Calculations on the (0001) surface of phenacite-type Ge₃N₄ (d_slab = 4.6 Å) with HSE06@PBE yield a computed band-gap energy of 1.44 eV.
With PBE+rVV10L, we obtain for the (110) surface of MoCrAl (space group I4mm) (10.8 Å film) (remark: doubtful: it includes the strain energy of another functional's geometry) an E_surf of 2.46 J/m^2.
With GGA-PBEsol, we obtain for a neutral zinc vacancy defect in SnZnO₃ (space group R32) (40-atom supercell, elemental reference states) an E_f of 5.82 eV.
Calculations on the (001) surface of Sc2SnO5 (space group Cmcm) (10.4 Å film) with DFT-LDA (remark: doubtful: it includes the strain energy of another functional's geometry) yield an E_surf of 1.59 J/m^2.
With RPBE, we obtain for zinc-blende CdTe (space group F4̄3m) a G_H of 11.52 GPa, a Young's modulus (Voigt–Reuss–Hill average) of 30.22 GPa, an elastic stiffness c11 of 36.48 GPa, an elastic stiffness c12 of 21.92 GPa, an elastic stiffness c44 of 15.66 GPa and a ν_H of 0.312. Measurements on CdTe (F-43m) find a shear modulus of 14.2 GPa, a Young's modulus of 35.9 GPa (ceramic, 298 K, hot pressed), a C11 of 55.7 GPa (zincblende, 77 K), a C12 of 36.5 GPa (single crystal, 293 K, ultrasonic), a C44 of 20.18 GPa (zinc blende, 298 K) and a Poisson's ratio of 0.41 (zincblende).
With GGA-PBEsol, we obtain for AuPt (space group P4/mmm) (remark: doubtful) a mean density of states in a window of roughly ±0.4 eV centred on E_F of 0.877 states/eV per atom.
Calculations on zinc incorporated on the copper sublattice in cuprite Cu₂O (1 in every 16 substituted) with GGA-PBEsol yield an energy of substitution of 0.20 eV.
Calculations on indium incorporated on the tin sublattice in a sheet of SnZrPtSe₆ (1 in every 4 substituted) with GGA-PBEsol yield a unit-cell edge length a of 6.370 Å, an out-of-plane distance between the outermost atoms of 3.336 Å, an average distance from the dopant site to its 6 nearest neighbors of 2.750 Å and a ΔA_atom/A_atom of -1.765 %.